DFT results

GGA-PBEsol gives Au8Al (C2/m) a volume per atom of 17 Å3/atom.